Simulation summary

Formula, Symmetry, System, Functional, Remark, Result
SrBaB12O8N8, #5, -, HSE, -, theoretical band gap 6.1 eV
BaLaSn2O6, R32, -, "r²SCAN+rVV10, from the optical spectrum", -, plasma frequency of the conduction electrons 3.39 eV
Al2Sr5Sb6(120), #55, -, r²SCAN+rVV10, -, surface energy 0.7 J m⁻²
Hg2PoF5, #92, -, r²SCAN+rVV10, -, mean atomic volume 18 Å3/atom
CuGaSi2As4, Pc, (100) surface, r²SCAN, may be polar, surface energy 0.7 J m⁻²
AlV2TiC2, #194, -, r²SCAN, -, mean atomic volume 11 Å3/atom
Zr, #166, spin-orbit: if heavy, anisotropic Eliashberg theory in r²SCAN, -, "anisotropic Eliashberg T_c (r2SCAN, with any spin-orbit correction) 10.2 K"
LiVO3, R3c, -, r²SCAN, -, bulk modulus B 107 GPa
KNaSnSi3As6, P-1, -, r²SCAN, -, "phonon thermal conductivity κ_ph in the direction where it is highest, from the Boltzmann equation with r2SCAN at room temperature 0.85 W/m-K"
CsRbSnSiTe4, P21/c, temperature: 300, Boltzmann equation in r²SCAN+rVV10, -, "mean κ_lat at room temperature obtained by solving the phonon Boltzmann equation with r2SCAN force constants 0.19 W/m-K; minimum over directions of the lattice thermal conductivity κ_l at room temperature from r2SCAN Boltzmann transport 0.17 W/m-K; κ_L,max/κ_L,min at room temperature (r2SCAN, BTE) 1.20; r2SCAN+vdW average phonon linewidth-to-frequency ratio at room temperature 7.2 %; coherence fraction κ_C/(κ_P + κ_C) at room temperature in vdW-corrected r2SCAN 59 %"
GaCuGeSiAs2P2, #1, -, HSE, -, total magnetic moment per atom 0.0 μB/atom
Cr5Ho13Sb6O42, #12, temperature: 300, Boltzmann equation in r²SCAN+U, -, "mean phonon Γ/ω (r2SCAN+U, 300 K) 3.9 %; κ_C/(κ_P + κ_C) at room temperature (r2SCAN+U phonon BTE) 32.24 %"
Nb2N, #164, spin-orbit: if heavy, r²SCAN, -, "300 K resistivity of 8-nm-wide square nanowires from r2SCAN, corrected for spin-orbit interaction where applicable 27.1 micro-ohm cm"
ReTaSc2C4, #194, -, r²SCAN, -, total magnetic moment per atom 0.0 μB/atom
Ta3SiC, #63, -, r²SCAN, -, mean atomic volume 14 Å3/atom
AlBe2CuO4, #164, -, "r²SCAN, Reuss's bound at 300 K", -, "B_R (300 K, r2SCAN) 194.9 GPa"